Simulation summary

DFT (r2SCAN) gives an O atom (bonded to 1 In, 1 Ga and 1 Zn; 3.66 Å from the defect) at an O vacancy (charge 0; the missing O was bonded to 2 Ga and 1 Zn; nearest metals Ga at 1.3 Å, Zn at 1.9 Å, Ga at 2.5 Å, Ga at 3.1 Å and Zn at 3.4 Å) in amorphous InGaZnO4 (remark: such values missed their lab check; a learned potential made the glass) an electric quadrupole coupling constant C_Q of the O-17 nucleus of 5.21 MHz and a quadrupolar asymmetry parameter η_Q of 0.67.